Computed values

MACE-MPA-0+D3(BJ) (machine-learned potential) gives MgSn<sub>5</sub>O<sub>6</sub> in No. 8 a volume per atom of 17.9 Å^3/atom.